Task: estimate the PBEsol result for zinc-blende CdTe (space group F-43m).
Answer: highest zone-centre vibration of the computed cell 160.2 cm⁻¹

Task: estimate the optB88-vdW result for rhombohedral CdPSe3 (space group R-3).
Answer: volume 24.9 Å³/atom

Task: estimate the PBE result for Ba2LaNbO6 (space group C2/m).
Answer: shortest distance between two atoms 2.019 Å

Q: What does PBEsol give for a N-for-C substitution (N_{C}) (site 2 of 8) in rhombohedral GeSi7C8 (space group R3m) (N doping level: 4.17%) (remark: doubtful)?
A: The calculated widest gap near the Fermi level is 1.192 eV.